formula	system	functional	remark	log₁₀ of the reaction probability per gas-surface collision at 300 °C, without blocking by the layer
the reaction Mo(CH2CHCH2)Cp(CO)2* → Mo(CH2CHCH2)(CO)2* + (Cp)* on Mo(110) precovered with 4.6 H per nm²	1.75 nm² cell	harmonic transition-state theory on rev-vdW-DF2	this method missed its lab check on clean surfaces' barriers; may be too fast, as any rise to the separated fragments isn't counted; DFT didn't follow the whole path	0.0